Computed values

## BaMg2Sb2 (I4/mmm), at the lattice parameters of BaMg2Bi2
MVS results
calculated smallest valence-to-conduction band gap at the same k-point: 1.453 eV

## W4AuSnC2 (P-6m2)
PBEsol results
lowest q = 0 optical phonon frequency ν_opt (minus sign if imaginary): 20.88 1/cm

## Al2Co (P4/mmm)
PBEsol results
c-axis Drude plasma frequency: 4.589 eV
mean ρ0 × λ over crystal directions: 9.901 10⁻¹⁶ Ω m²
basal-plane ρλ: 8.169 10⁻¹⁶ Ω m²
(ρλ)_c: 17.19 10⁻¹⁶ Ω m²
VRH Poisson's ratio: 0.250
aggregate compressional wave velocity VP: 7.439 km s⁻¹

## Sc2SbSe (P4/mmm)
LDA results
elastic stiffness coefficient c13: 22.80 GPa
elastic stiffness coefficient c33: 213.9 GPa
elastic stiffness coefficient c44: 32.11 GPa
VRH Poisson's ratio: 0.259
aggregate compressional wave velocity VP: 5.175 km s⁻¹
speed of sound (shear waves, polycrystal): 2.953 km s⁻¹